PBEsol gives Hf3Ta2NbC6 [P-3m1] a bulk modulus of 293 GPa.

PBEsol gives LiBaBi [P6_3/mmc] a bulk modulus of 30 GPa.

PBEsol gives Au2Ni2SnSb [I4mm] a bulk modulus of 123 GPa.

MACE-MPA-0 (machine-learned potential) predicts that In2GaSb3 [P3m1] has a bulk modulus of 43 GPa.